r2SCAN run on CoAl (Pm-3m, #221), under uniaxial compression along [111], all other stress components relaxed (remark: not checked against measurements; approximate; only a few wavevectors were tested) finished: true stress at the first instability (an elastic one) = 151.9 GPa, engineering compressive strain at the first instability = 17.9 %
r2SCAN run on Ru (Fm-3m, #225), relaxed [100] tensile loading at a fixed hydrostatic pressure of −2 GPa, stress and strain measured from equilibrium at that pressure (remark: not checked against measurements; approximate; only a few wavevectors were tested) finished: true stress at the first instability (by a soft phonon) = 21.6 GPa, engineering tensile strain at the first instability = 6.8 %